With r²SCAN, we obtain for Cu substituting for Mo at the coincidence interface of tetragonal MoSi2(110) with Ta-terminated WC-type TaN(0001) (one solute atom per 0.71 nm², matched at 4:9 surface cells, rotated by 0.1°, TaN strained by 2.8% and 2.5%) (remark: not checked against measurements; an idealized interface, with no sites tried inside the TaN; the host has moments that may be an artifact; the conductor would break within itself first) an E_seg^surf for solute left on TaN after separation (reference: substitutional site in bulk MoSi2, negative if bound) of -1.96 eV.